Simulation summary

Calculations on the etch step HBr(g) → Br (held as an anion, near the surface but with no covalent bond to it) + H (on 1 O) (HBr splitting its H-Br bond, starting over In and O) on bixbyite In₂O₃(111) hydroxylated with 3.4 bridging OH nm⁻² (simulation box with 1.78 nm² in-plane area) with r²SCAN+rVV10 yield a highest occupied level of the slab (before the step, relative to vacuum) of -5.78 eV, a lowest unoccupied level of the slab (before the step, relative to vacuum) of -4.04 eV and a change in the cell's outward dipole (with the products adsorbed, from the surface before the step) of -0.84 e Å. With r²SCAN+rVV10, we obtain for the band of the Hf-O stretch of O bonded to three Hf and Si (one mode per cell) at the reacting site after the step O-H* + SiCl4 → O-SiCl3* + HCl on hydroxylated monoclinic HfO₂(1̄11) with terminal and bridging OH densities of 2.3 and 2.3 nm⁻² respectively (computational cell 1.3 nm² in area) (remark: such values missed their lab check in r2SCAN+rVV10; the product may have lower forms; less sure, as it couples to atoms that were held) a harmonic wavenumber of 460 cm-1 and a harmonic wavenumber with D in place of H of 458 cm-1. With r²SCAN + Kubo-Greenwood on PBEsol geometries, we obtain for randomly distributed substitutional Cu on Ni sites in nickel monoaluminide (space group Pm3̄m) (c = 11.8/100 per lattice site, or 24% relative to Ni sites only, static ions, directional average) a residual resistivity of 6.7 μΩ cm and a residual resistivity per defect concentration of 0.57 μΩ cm per % of sites. Calculations on a chromium substitutional on carbon in zinc blende carborundum (net charge +2, 2 unpaired e⁻, Cr relaxes off-site to a V-Cr_i-like complex, 1E20 defects/cc, no scattering by free electrons or holes) with HSE06 (partly with r²SCAN force constants) + T-matrix and Boltzmann transport (remark: the same calculation in r2SCAN missed its lab check on dopants that give free carriers; leaves out scattering by the defect's spin or reorientation; from a small supercell, whose images affect the defect strongly; the force constants are rough) yield a mean phonon-defect scattering rate from the mass change alone (2 THz) of 0.15 ns⁻¹, a mean phonon-defect scattering rate from the mass change alone (3 THz) of 0.88 ns⁻¹, a mean phonon-defect scattering rate from the mass change alone (4 THz) of 3.6 ns⁻¹, a mean phonon-defect scattering rate from the mass change alone (6 THz) of 44 ns⁻¹, a mean phonon-defect scattering rate from the mass change alone (8 THz) of 110 ns⁻¹ and a mean phonon-defect scattering rate from the mass change alone (12 THz) of 41 ns⁻¹. With HSE06, we obtain for Sr on Hf's site next to a vacancy of O in HfZrO4 (space group Pc) (an ordered alloy, in its lowest form at each charge) (remark: the supercell may bias an open shell's anisotropy; not checked against measurements) a slope of the formation energy with tensile biaxial strain in the (001) plane (charge -1, Fermi level at the valence band top) of -143 meV/% and a slope of the formation energy with tensile strain under uniaxial stress along [100] (charge -1, Fermi level at the valence band top) of -32 meV/%. With G0W0@ωB97X-D3(BJ)//ωB97X-D3(BJ), we obtain for gaseous Sb(SMe)3 (name: tris(methanethiolato)antimony) (remark: not checked against measurements) a binding energy of occupied level 14 (counted from the highest, with levels of like energy grouped) of 24.1 eV and a binding energy of occupied level 15 (counted from the highest, with levels of like energy grouped) of 24.4 eV. Calculations on a pair made of a beryllium substitutional on gallium and an iron substitutional on gallium in hexagonal gallium mononitride (charge 0, spin 3, about C1 symmetry, nucleus: Be with 3 N at 1.71 to 1.72 Å, part of the defect, 3.16 Å from the atom with the most spin) with r²SCAN on HSE06 geometries (remark: a state with opposed spins is lower; not HSE06's ground state) yield an isotropic ⁹Be hyperfine coupling a of -0.31 MHz, an axial ⁹Be hyperfine coupling b (A∥ = a + 2b) of -0.26 MHz, a quadrupole coupling eQVzz/h of ⁹Be of 2.00 MHz and a net spin on the atom (in its Voronoi cell) of 0.018 electrons. With optB88-vdW on rev-vdW-DF2 geometries, we obtain for an ordered monolayer of the amine C6H7N (R-NH2 → RNH2*, R = phenyl) on bare monoclinic ZrO₂(001) substrate (molecules packed at 3.73 per nm², 1 to a cell) (remark: this kind of calculation missed its lab check; such changes were mostly too negative; the surface may rebuild to a lower form) a change in work function on coating (the step in the vacuum level, with no band bending) of -1.68 eV. Calculations on a periodically ordered alloy containing 1 Fe_Mo per 16 Mo lattice sites in molybdenum (space group Im3̄m) (uncharged Mo₁₅Fe ordered cell, symmetry Pm-3m, pulled along [100] under uniaxial stress) with r²SCAN yield a transverse strain (along [010], at 12.5% tensile strain) of -3.4 %, a transverse strain (along [010], at 13.8% tensile strain) of -3.9 % and a transverse strain (along [010], at 15% tensile strain) of -4.5 %. Calculations on an O vacancy with added 2 H near the interface of Si4O5N2 on Si(001) (1.5 Å into the amorphous Si4O5N2 from interface 1) with HISS (remark: one site in one model; not checked against measurements) yield a passivation reaction energy (negative if exothermic) exchanging atoms with H2 molecules (Fermi level at mid-gap of Si) of -0.29 eV. Calculations on a C atom (in C2H4; bonded to 2 H and C, and to Ge of the surface) of reacted C2H4 (inserted into a surface Ge-Si bond) on Si₀.₅Ge₀.₅(100) with all dimers as OH–Si–Ge–H, alternating in orientation along the row (surface concentration Γ = 0.82 nm⁻²) with r²SCAN+rVV10 (remark: one random arrangement of the alloy; other products may be lower) yield a bond length C-H of 1.09 Å, a bond length C-C of 1.52 Å, a bond length C-Ge (to the surface) of 1.98 Å and a height above the adsorbate-free surface's top heavy atom of 0.1 Å. Calculations on the elementary step NH₃* → NH₂* + H* on Ir(111) precovered with 1.2 cyclopentadienyl groups per nm² (slab area 1.61 × 10⁻¹⁴ cm² per cell) with rev-vdW-DF2 (remark: not checked against measurements) yield a reaction energy (each species adsorbed separately) of 0.25 eV. With PW6B95-D3(BJ)//ωB97X-D3(BJ), we obtain for the homogeneous gas reaction in which WH(O)₂Cl and SiH₄ swap ligands to yield WH₂(O)₂ and SiH₃Cl (remark: not checked against measurements) an activation enthalpy at 298 K (from separated reactants, singlet path) of 93.1 kJ/mol. Calculations on the band of the rock of NH2 bonded to Si (3 modes per cell) at the reacting site before the step N-H* + Ru(EtCp)(dmpd) → N-Ru(EtCp)* + Hdmpd (dmpd = 2,4-dimethylpentadienyl) on β-Si₃N₄(0001) with surface densities of 6.0 nm⁻² for NH₂ and 6.0 nm⁻² for NH (computational cell 1.5 nm² in area) with r²SCAN+rVV10 (remark: such values missed their lab check in r2SCAN+rVV10) yield a harmonic wavenumber (intensity-weighted mean) of 876 cm-1 and a harmonic wavenumber with D in place of H of 697 cm-1. Calculations on diffusion of interstitial helium in titanium monoaluminide (space group P4/mmm) (slowest axis, ∥ (001) plane) with r²SCAN + harmonic transition-state theory (remark: not checked against measurements; run without spin, though r2SCAN would give the crystal moments; most of the impurity would be trapped at vacancies, so a measured diffusivity would be lower) yield a log10 of the diffusivity in m²/s (100 °C) of -10.2, a log10 of the diffusivity in m²/s (400 °C) of -8.6, a log10 of the diffusivity in m²/s (800 °C) of -7.8, an activation energy of diffusion (Arrhenius slope at 400 °C) of 0.28 eV and a log10 of the diffusion prefactor D0 in m²/s (400 °C) of -6.5. Calculations on the ligand transfer F* + CCl4 → Cl* + CFCl3, which hands Cl to the added Zr atom (originally bonded to 6 F) on β-ZrF₄(100) plus one ZrF₄ formula unit (periodic surface cell, 1.54 nm² in area) with RPBE//r²SCAN+rVV10 (remark: not checked against measurements) yield an adsorption energy before reaction (negative if bound) of 0.34 eV, a reaction energy (from the separated reactants to the separated products) of 0.34 eV, a reaction energy (from the separated reactants to the adsorbed products, before desorption) of 0.70 eV, a desorption energy of the gaseous product of -0.36 eV and a reaction energy (from the separated reactants to the separated products, in the surface's lowest form found) of 0.14 eV. Calculations on an In atom (bonded to 6 O at 2.12 to 2.49 Å) (the higher in coupling of 2 such) in amorphous oxide with a metal composition of In:Ga:Zn = 3:2:1 (defect-free, melt-quenched sample 3) with r²SCAN with semicore states (remark: such values missed their lab check, which had only other elements; a learned potential made the glass; the sign means little, as η is near 1) yield a quadrupole coupling C_Q of ¹¹⁵In of 252 MHz. Calculations on SiH₂CH₃ adsorbed on Ni-precovered (15.6 nm⁻²) Si-terminated NiSi₂(111) (slab area 1.15 × 10⁻¹⁴ cm² per cell) with rev-vdW-DF2 yield a shortest bond from adsorbate Si to surface Ni of 2.32 Å, a shortest bond from adsorbate H to surface Ni of 1.65 Å, a longest C-H bond length within the adsorbate of 1.14 Å, a C-Si bond length within the adsorbate of 1.90 Å and a longest Si-H bond length within the adsorbate of 1.65 Å. Calculations on aqueous H₂O₂ oxidation of Si–H in Si(SiH₃)(OH)₂-H with NH₃ present, a cluster model of Si (3 additional explicit water molecules, 1 M preassociated etchant, stepwise oxidation) with ωB97M-V/SMD//B3LYP-D4 (remark: this method missed its lab check) yield a gas-phase electronic part of the Gibbs energy barrier at 25 °C of 8.1 kJ/mol, a continuum solvation part of the Gibbs energy barrier at 25 °C of 5.8 kJ/mol, a zero-point part of the Gibbs energy barrier at 25 °C of 6.8 kJ/mol, a thermal enthalpy part of the Gibbs energy barrier at 25 °C of -1.4 kJ/mol and an entropic (-TΔS) part of the Gibbs energy barrier at 25 °C of 57.4 kJ/mol. With a mean-field microkinetic model on RPBE//rev-vdW-DF2 (worse than guessing on published processes), we obtain for thermally activated atomic layer deposition of Rh on rhodium (211) from Rh(hexafluoroacetylacetonato)(CO)₂, O₂ and H₂ dosed in that order (doses: 10 Pa for 2 s then 100 Pa for 10 s then 100 Pa for 10 s, with 5 s purges, hfac: hexafluoroacetylacetonate) (remark: this model missed its lab check; every site acts as a step edge in the model; the precursor already loosens a ligand as it lands; the model has no sink for the precursor's carbon, so any that stays limits growth; no sign that the precursor is stable; saturation is unsure, as dense layers rebuild the surface; near this end, the outcome rests on a by-product's vapour pressure, which is very unsure) a highest temperature of the ALD window (scanned from 50 to 400 °C) of 400 °C. With GGA-PBEsol, we obtain for the band of the O-C stretch of CH3 bonded to O (mixed with the bend of OH bonded to Hf and Si; the lower in wavenumber of 2 such; one mode per cell) at the reacting site after the step O-Hf(OMe)3* + H2S → O-Hf(OMe)2(SH)* + MeOH (earlier: Hf(OMe)4 monomer binds at O-H and loses OMe as MeOH) on α-cristobalite SiO2(101) with 4.9 single silanols per nm² (1.6 nm² cell) (remark: such values missed their lab check in r2SCAN+rVV10; the product may have lower forms) a harmonic wavenumber of 1103 cm-1. Calculations on the band of the S-H stretch of SH bonded to Ge (one mode per cell) at the reacting site before the step S-H* + SiMe3(NMe2) → S-SiMe3* + HNMe2 on Ge(100)-(2×1) with coadsorbed SH and H (one pair per dimer, all SH along one edge of the dimer row) (computational cell 1.3 nm² in area) with r²SCAN+rVV10 yield a harmonic wavenumber of 2648 cm-1, an anharmonic wavenumber (Morse estimate) of 2540 cm-1 and a harmonic wavenumber with D in place of H of 1901 cm-1. Calculations on a pair made of a gallium substitutional on aluminum and a zirconium substitutional on aluminum in corundum (aluminum(III) oxide) (charge +1, atom: Ga with 6 O at 1.88 to 2.10 Å, part of the defect) with r²SCAN ΔSCF (remark: such values missed their lab check, which had only other elements) yield a core-level Ga 2p binding-energy shift (relative to Ga on Al's site at charge 0) of 0.53 eV, an initial-state part of the Ga 2p shift (relative to Ga on Al's site at charge 0) of 0.58 eV and a final-state (screening) part of the Ga 2p shift (relative to Ga on Al's site at charge 0) of -0.05 eV. Calculations on a single V atom adsorbed on TiN(111) with a complete O overlayer at the bulk-continuation N sites with r²SCAN+rVV10 (remark: this method missed its lab check on metal adatoms; functionals disagree on its spin; an idealized termination) yield an adsorption energy from the free atom (negative if bound) of -4.242 eV. Calculations on a C atom (in C2H2; bonded to H and C, and to Si of the surface; one of 2 alike) of reacted C2H2 (inserted into a surface Si-Si bond) on Si(100)-(2×1):H,OH with one of each on every dimer and all OH along the same edge of the row (surface concentration Γ = 0.85 nm⁻²) with r²SCAN ΔSCF on r²SCAN+rVV10 geometries (remark: the surface is metastable, as it has a lower form; other products may be lower; less sure, as electrons probably drifted into a level that the hole pulls down) yield a core-level C 1s binding energy (from the vacuum level of the adsorbate-free surface, calibrated to one measured line) of 288.18 eV. Calculations on gaseous GaH2(NHMe) (name: dihydrido(methylamido)gallium) with binary-encounter-Bethe (BEB) theory on G0W0 levels//ωB97X-D3(BJ) (remark: not checked against measurements) yield an electron energy at the peak of the ionization cross section of 75 eV. With ωB97M-V/SMD//B3LYP-D4, we obtain for the oxidation of the Si-C bond in the SiC-or-SiCO model cluster Si(OH)F₂-CH₂SiH₃ by H₂O₂ in water (3 more waters included explicitly, 1 mol dm⁻³ etchant, oxidation proceeds stepwise) (remark: this method missed its lab check; in ωB97M-V/SMD it lies below a neighboring minimum, so is no barrier from that side) a Gibbs energy of the first transition state relative to the separated reactants (Si-O forms and H transfer, 25 °C) of 56.5 kJ/mol. Calculations on the reaction AlI3* → AlI2* + I* on Al-terminated Al3Ta(110) precovered with 8.6 Cl per nm² (1.4 nm² cell) with r²SCAN+rVV10//rev-vdW-DF2 (remark: the same calculation in rev-vdW-DF2 missed its lab check on clean surfaces' barriers; the layer has a lower arrangement that the search missed; the surface itself rearranges; counts from the reactant's rearranged layer; may include a further rebuilding of the surface) yield an energy of the transition state relative to the gas-phase reactant of 0.49 eV. Calculations on CH₃N(CH₂)CH₂* → CH₂N(CH₂)CH₂* + H* on Al/Cu-terminated η2-CuAl(001) (axes b < c < a) with harmonic transition-state theory on RPBE//rev-vdW-DF2 yield a log10 of the forward rate constant in s⁻¹ (200 °C) of 0.8, a log10 of the forward rate constant in s⁻¹ (300 °C) of 3.0, a log10 of the forward rate constant in s⁻¹ (400 °C) of 4.6 and a log10 of the backward rate constant in s⁻¹ (300 °C, per site at unit coverages) of 7.6. Calculations on the pre-reaction complex of the gas-phase insertion MoCl₅ + SiHCl → Mo(SiHCl₂)Cl₄ (total electron spin 1/2) with PW6B95-D3(BJ)//ωB97X-D3(BJ) (remark: not checked against measurements) yield an enthalpy at 298 K relative to the separated reactants of -134.6 kJ/mol. Calculations on one impact of a neutral 50 eV Ar atom on single MoS₂ sheet (incidence angle 75° from the surface normal, impact parameters 1.74 and 1.81 Å to two top-layer S atoms, slab at 0 K, at peak force on the projectile) with r²SCAN (remark: not checked against measurements; one trajectory, not a mean) yield a potential energy (relative to the slab at rest and the projectile far away) of 4.07 eV. Calculations on a free-standing (101) film of 6 cation layers cut from tetragonal (P42/nmc) Hf0.5Zr0.5O2 (indexed on a 3.6 × 3.6 × 5.2 Å cell, Hf and Zr in alternate planes, with 2 H2O taken up on each face, doped with 1 Sr for Hf and 1 O vacancy per 45 Å² cell, dopants in the outermost cation layer at the face with the higher vacuum level before doping) with LDA on r²SCAN+rVV10 geometries (remark: not checked against measurements) yield a solution energy (taking up rock-salt SrO and giving off monoclinic HfO2) of -1.312 eV per Sr.